Calculated properties

C8H5NiS5 (P21) (at 3 GPa) was studied in rVV10, where its net magnetic moment μ equals 0.05 μB per atom.

VSn<sub>2</sub> (Fddd) was studied in HSE06, where its computed bandgap equals 0.00 eV.